ZnGeO3 (space group #11); HSE06+D3; calculated Eg (direct) 3.646 eV
Ba5YO6 (space group #12); MACE-MPA-0 (machine-learned potential); ΔHf -2.71 eV per atom
Co5NiCu (space group I4mm); DFT-HSE06; net spin moment 1.44 μ_B/atom
CsKZn2Sb2 (space group P-3m1); DFT-PBEsol; elastic-constant Debye temperature TD 207.6 K
CdGeI4 (space group #12), at 8 GPa; DFT-HSE06; calculated energy gap 2.13 eV
CuAu-ordered Ga2PAs (space group P-4m2), -1% biaxial strain in the (001) plane; GFN1-xTB (tight binding); atomic volume 22.9 Å³/atom
In2Ga3As5 (space group Imm2); GFN1-xTB (tight binding); atomic volume 24.6 Å³/atom
ZrTa3Pt2Ge4 (space group #8), +1% uniaxial strain along [001]; DFT-HSE06; atomic volume 16.8 Å³/atom
SnGeSSe3 (space group #11); PET-OMAD-S+D3(BJ) (machine-learned potential) (remark: doubtful: it relaxed to a cell whose proportions differ from the given one's by over 8%); atomic volume 21.4 Å³/atom
BaCuPTe4 (space group #82); SevenNet-l3i5 (machine-learned potential); ΔHf -0.46 eV per atom
B2Al5P7 (space group #160), at 8 GPa; DFT-r2SCAN; unit cell dimension a 3.590 Å; c 63.15 Å; crystal density 2.638 g/cc; average nearest-neighbor distance ⟨dNN⟩ 2.154 Å; minimum distance from P to its nearest neighbors 1.944 Å; longest P bond length in the first coordination shell 2.314 Å
LaIrGa2 (space group #63); r2SCAN+rVV10+SOC; density of states N(E) averaged over approximately EF ± 0.2 eV 0.606 states/eV per atom
MnFe8Pd2Ni (space group #25), +2.4% uniaxial strain along [001]; DFT-PBEsol (remark: doubtful); unit cell dimension a 3.520 Å; lattice constant b 3.607 Å; c 11.05 Å; crystal density 9.152 g/cc; average nearest-neighbor distance ⟨dNN⟩ 2.486 Å; minimum distance from Pd to its nearest neighbors 2.520 Å
CrCo2 (space group #63); DFT-HSE06 (remark: doubtful: a missing or small moment may come from starting with too little spin, or none); ΔHf 1.04 eV per atom
ZnAt2 (space group #122); HISS; CBM effective mass 0.21 m0
Ni4Cu3Ag2 (space group #44); PET-OMat-S (machine-learned potential); G_VRH 48.88 GPa; isotropic Young's modulus in the Voigt–Reuss–Hill (VRH) scheme 132.1 GPa; isotropic Poisson ratio (VRH) 0.351; longitudinal sound velocity vl (polycrystalline) 4.766 km/s; shear sound speed (polycrystalline) 2.281 km/s; elastic-constant Debye temperature TD 328.2 K